First-principles data

crystal & symmetry & case & functional & remark & result \\
\hline
Mg6SnAl & P4/mmm & - & DFT-PBEsol & - & atomic volume 21.3 Å³ per atom \\
In2Al5As4P3 & R3m & - & DFT (r2SCAN) & without LO-TO splitting & highest phonon wavenumber at q = 0 (without LO–TO splitting) 444 cm-1 \\
V4GaSnC2 & P-6m2 & using the V4GaGeC2 cell parameters & DFT (r2SCAN) & - & mean nearest-neighbour (NN) spacing 2.170 Å; avg. NN distance at the Sn site (12 neighbors) 2.852 Å \\
NiSnF6 & R-3 & at 5 GPa & LDA+U & - & maximum site-projected spin moment 1.833 μ_B \\
Ga4AlAs4N & P1 & - & DFT (r2SCAN) & - & crystallographic density D_x 5.198 g/cm3; mean nearest-neighbour (NN) spacing 2.199 Å; a 5.419 Å; lattice parameter b 6.616 Å; c-axis length 6.625 Å; average distance d_avg from N to the 4 nearest atoms 1.991 Å \\
Ga3AlN3As & P3m1 & - & DFT (r2SCAN) & - & calculated E_gap 0.00 eV \\
Y4GePTe2 & P2/m & - & hybrid DFT (HSE06) & - & formation enthalpy -1.62 eV per atom \\
ordered Sn0.5Si3Ge2.5C & R3m & - & r2SCAN+rVV10 & - & atomic volume 18.8 Å³ per atom \\